With r2SCAN+rVV10, we obtain for 2H-NbSe2 (P63/mmc) a formation energy of -1.01 eV/atom.

With r²SCAN, we obtain for SrNiTiS3 (No. 11) a formation energy of -1.59 eV/atom.

With r²SCAN, we obtain for Ag4ZnGa (No. 62) a formation energy of -0.04 eV/atom.

Calculations on ScZrCuGa (No. 216) with r²SCAN yield a formation energy of -0.41 eV/atom.

Calculations on ZrCu2Zn10 (No. 69) with r²SCAN yield a formation energy of -0.18 eV/atom.

With r²SCAN, we obtain for Mg2OsH4 (Cmcm) a formation energy of -0.36 eV/atom.

With r²SCAN, we obtain for Mg2Ga5Al2 (P-1) a formation energy of 0.04 eV/atom.

Calculations on LaYGe2 (No. 26) with r²SCAN yield a formation energy of -0.92 eV/atom.

Calculations on Tl2CuZnF6 (No. 139) with r²SCAN yield a formation energy of -2.12 eV/atom.

Calculations on Ba3Cr2NbO9 (No. 164) with r2SCAN+U yield a formation energy of -2.91 eV/atom.

With r²SCAN, we obtain for La5RuIn (No. 123) a formation energy of -0.31 eV/atom.

Calculations on BaPb2Te3 (No. 71) with r2SCAN+rVV10 yield a formation energy of -1.00 eV/atom.

Calculations on MnTcCl6 (No. 5) with r2SCAN+U+rVV10 yield a formation energy of -1.24 eV/atom.

With r2SCAN+rVV10, we obtain for Cs4GaBr7 (No. 5) a formation energy of -1.65 eV/atom.

With r²SCAN, we obtain for SrPt (Pnma) a formation energy of -0.86 eV/atom.

With r²SCAN, we obtain for Hf3ZrO (No. 221) a formation energy of -1.11 eV/atom.